Simulation summary

[RPBE on rescaled r2SCAN geometries] single S atom inserted into amorphous Ta₃₆Si₁₄N₅₀, single cell, highest saddle of the easiest percolating path, neighbours Si 2.03, Ta 2.34, Ta 2.61, Ta 2.63 Å, no ZPE (remark: not checked against measurements; a cell of the glass isn't fully settled; the settled glass's own saddles weren't calculated, which makes the barrier unsure; for H in metallic glasses such barriers are mostly above the measured ones; a learned potential made the glass): activation energy of permeation (per atom, from triplet S2 gas) = 2.65 eV